Calculated properties

| Crystal | Space group | Case | Functional | Remark | Result |
|---|---|---|---|---|---|
| Al3O3N | R-3m, #166 | N-on-O antisite | r2SCAN with HSE06 band edges | - | unpaired electrons (charge +2) 1; unpaired electrons (charge +1) 0.00; unpaired electrons (charge 0) 1; unpaired electrons (charge -1) 0.00 |
| AlGeP | P3m1, #156 | missing Al atom, 1a (0, 0, 0) | r2SCAN with HSE06 band edges | further charges may be stable | unpaired electrons (charge +1) 0.00; unpaired electrons (charge 0) 1; unpaired electrons (charge -1) 0.00; unpaired electrons (charge -3) 0.00 |
| alpha-PbO2-type titanium dioxide | - | N incorporated on the O sublattice | r2SCAN with HSE06 band edges | further charges may be stable | unpaired electrons (charge +3) 2; unpaired electrons (charge +1) 0.00; unpaired electrons (charge -1) 0.00 |
| Ca3SeS2 | P-3m1, #164 | missing Ca atom, 1a (0, 0, 0) | r2SCAN with HSE06 band edges | - | unpaired electrons (charge -1) 1; unpaired electrons (charge -2) 0.00 |
| YWN3 | P21/m | O on N's site, site 2e at 0.07 0.25 0.65 | r2SCAN with HSE06 band edges | further charges may be stable | unpaired electrons (charge +1) 0.00; unpaired electrons (charge 0) 1 |
| CuMg2GaSe4 | I-42m | Ga vacancy | r2SCAN with HSE06 band edges | further charges may be stable | unpaired electrons (charge +2) 1; unpaired electrons (charge +1) 0.00; unpaired electrons (charge -1) 2; unpaired electrons (charge -2) 1; unpaired electrons (charge -3) 0.00 |
| K7BaY2B15O30 | R32 | Zr on Y's site | r2SCAN with HSE06 band edges | further charges may be stable | unpaired electrons (charge +1) 0.00; unpaired electrons (charge 0) 1 |
| HT-clinoenstatite magnesium metasilicate | - | Li incorporated on the Mg sublattice, Wyck. 4e, frac. coords [0, 0.74, 0.25] | r2SCAN with HSE06 band edges | further charges may be stable | unpaired electrons (charge 0) 1; unpaired electrons (charge -1) 0.00 |
| thortveitite-type zinc pyrophosphate | - | native O interstitial | r2SCAN with HSE06 band edges | further charges may be stable | unpaired electrons (charge 0) 0.00; unpaired electrons (charge -1) 1; unpaired electrons (charge -2) 0.00 |
| HP2-SiS2 | P21/c | Ti on Si's site, site 4e at 0.37 0.13 0.0 | r2SCAN with HSE06 band edges | - | unpaired electrons (charge 0) 0.00; unpaired electrons (charge -1) 1 |
| GeSiO4 | P3121, #152 | Cl incorporated on the O sublattice, crystallographic site 6c, frac. coords. [0.13, 0.72, 0.79] | r2SCAN with HSE06 band edges | - | unpaired electrons (charge +1) 0.00; unpaired electrons (charge 0) 1; unpaired electrons (charge -1) 0.00 |
| In6WO12 | R-3, #148 | Cl incorporated on the O sublattice, Wyckoff position 18f (0.02, 0.18, 0.88) | r2SCAN with HSE06 band edges | further charges may be stable | unpaired electrons (charge +1) 0.00; unpaired electrons (charge 0) 1 |
| Ca2BiGaO6 | P21/c, #14 | N incorporated on the O sublattice, Wyck. 4e, frac. coords [0.36, 0.21, 0.05] | r2SCAN with HSE06 band edges | - | unpaired electrons (charge +3) 0.00; unpaired electrons (charge +2) 1; unpaired electrons (charge +1) 0.00; unpaired electrons (charge 0) 1; unpaired electrons (charge -1) 0.00 |
| SbOF3 | P-1, #2 | native F interstitial | r2SCAN+rVV10 with HSE06 band edges | - | unpaired electrons (charge +1) 0.00; unpaired electrons (charge 0) 1; unpaired electrons (charge -1) 0.00 |
| NbRhGe | F-43m, #216 | B incorporated on the Ge sublattice | r2SCAN with HSE06 band edges | further charges may be stable | unpaired electrons (charge 0) 1; unpaired electrons (charge -1) 0.00 |
| Ga2TeSe4 | I4/m, #87 | missing Se atom | r2SCAN+rVV10 with HSE06 band edges | - | unpaired electrons (charge +2) 0.00; unpaired electrons (charge 0) 0.00; unpaired electrons (charge -1) 1 |
| La3ZnAlS7 | P63 | Si on Al's site | r2SCAN with HSE06 band edges | - | unpaired electrons (charge +1) 0.00; unpaired electrons (charge 0) 1; unpaired electrons (charge -1) 0.00 |
| AcSF | P4/nmm | Ac vacancy | r2SCAN with HSE06 band edges | further charges may be stable | unpaired electrons (charge +3) 0.00; unpaired electrons (charge +1) 0.00; unpaired electrons (charge -1) 0.00; unpaired electrons (charge -2) 1; unpaired electrons (charge -3) 0.00 |
| HfO2 | Pca21 | interstitial Ru | r2SCAN with HSE06 band edges | further charges may be stable | unpaired electrons (charge +4) 2; unpaired electrons (charge +3) 1; unpaired electrons (charge +2) 0.00; unpaired electrons (charge 0) 0.00; unpaired electrons (charge -2) 0.00 |
| SrAl2O4 | P21 | La on Sr's site, site 2a at 0.2 0 0.03 | r2SCAN with HSE06 band edges | further charges may be stable | unpaired electrons (charge +1) 0.00; unpaired electrons (charge 0) 1 |
| cubic antiperovskite Ca3GeO | Pm-3m, #221 | Fe incorporated on the Ca sublattice | r2SCAN with HSE06 band edges | - | unpaired electrons (charge 0) 4; unpaired electrons (charge -1) 3 |
| Ba3Sc4O9 | R-3m | K on Ba's site, site 6c at 0 0 0.42 | r2SCAN with HSE06 band edges | further charges may be stable | unpaired electrons (charge 0) 1; unpaired electrons (charge -1) 0.00 |
| Sr2YSbO6 | P21/c | W on Sb's site | r2SCAN with HSE06 band edges | further charges may be stable | unpaired electrons (charge +1) 0.00; unpaired electrons (charge 0) 1; unpaired electrons (charge -1) 2 |
| Al2Ge2O7 | C2/c, #15 | native Al interstitial | r2SCAN with HSE06 band edges | - | unpaired electrons (charge +3) 0.00; unpaired electrons (charge +2) 1; unpaired electrons (charge +1) 0.00 |
| CaZrSi2O7 | C2 | Si vacancy | r2SCAN with HSE06 band edges | - | unpaired electrons (charge +3) 1; unpaired electrons (charge +2) 0.00; unpaired electrons (charge +1) 1; unpaired electrons (charge 0) 0.00; unpaired electrons (charge -1) 1; unpaired electrons (charge -2) 0.00 |
| Ga3AlP4 | I-42m, #121 | missing Ga atom, 4d site at (0, 0.5, 0.25) | r2SCAN with HSE06 band edges | - | unpaired electrons (charge +3) 0.00; unpaired electrons (charge +1) 0.00; unpaired electrons (charge -2) 1; unpaired electrons (charge -3) 0.00 |
| CsNaTiO3 | Cmcm, #63 | Ba incorporated on the Cs sublattice | r2SCAN with HSE06 band edges | further charges may be stable | unpaired electrons (charge +1) 0.00; unpaired electrons (charge 0) 1 |
| rutile SnO2 | P42/mnm | Mo on Sn's site | r2SCAN with HSE06 band edges | further charges may be stable | unpaired electrons (charge +2) 0.00; unpaired electrons (charge +1) 1 |
| paracostibite cobalt antimony sulfide | - | F incorporated on the S sublattice | r2SCAN with HSE06 band edges | - | unpaired electrons (charge +1) 0.00; unpaired electrons (charge 0) 1; unpaired electrons (charge -1) 2 |
| langasite-type La3Ga5SnO14 | - | Zr incorporated on the La sublattice | r2SCAN with HSE06 band edges | By its imaginary polar vibration the perfect crystal would distort at 0 K, and these numbers are for the undistorted form | unpaired electrons (charge +2) 1; unpaired electrons (charge +1) 0.00; unpaired electrons (charge -1) 0.00 |
| hexagonal cadmium sulfide | - | S-on-Cd antisite | r2SCAN+rVV10 with HSE06 band edges | - | unpaired electrons (charge +2) 0.00; unpaired electrons (charge +1) 1; unpaired electrons (charge 0) 0.00; unpaired electrons (charge -1) 1; unpaired electrons (charge -2) 0.00 |
| chalcopyrite zinc tin phosphide | I-42d, #122 | Sn-on-Zn antisite | r2SCAN with HSE06 band edges | - | unpaired electrons (charge +2) 0.00; unpaired electrons (charge +1) 1; unpaired electrons (charge 0) 0.00 |